Simulation summary

Calculations on tetragonal MgO₆SrTi₂ in I4mm with MACE-MPA-0 (machine-learned potential) yield a formation energy of -3.1 eV/atom.
With SCAN, we obtain for a 2D sheet of BiS₃Sb (in-plane εxx = εyy = +3%) (remark: doubtful) an ionization potential of 6.4 eV.
With PET-OMAD-S+D3(BJ) (machine-learned potential), we obtain for monoclinic S₄SnZr in P2/m ([001] axis strained uniaxially by -1%) (remark: without LO-TO splitting) a highest zone-center phonon of 342 cm-1.
Calculations on monoclinic AuCoIn₂Sn₆ in C2 with PBEsol yield a volume of 23 Å³/atom.
Calculations on hexagonal HfN₂V in P6̄m2 with PBEsol yield a density of states within about 0.2 eV of the Fermi level of 0.432 states/eV per atom and a mean Fermi velocity of 3.345 10⁵ m/s.
Calculations on trigonal BeO₂Zn in P3m1 with PBE yield a lowest optical phonon at the zone centre (negative if imaginary) of 178.9 cm⁻¹, a mean electronic relative permittivity of 3.849, a long-wavelength refractive index (mean over directions) of 1.962 and a birefringence (extraordinary less ordinary index) of 0.053.
Calculations on rhombohedral Hf₂Si in R3̄m (constrained to the Ti₂Si lattice) with rev-vdW-DF2 (remark: without LO-TO splitting) yield a highest zone-center phonon of 458 cm-1.
With PBE, we obtain for lithium niobite (LiNbO₂) (biaxially strained by -0.5% in the (0001) plane) a strain normal to the (0001) plane of 0.160 %.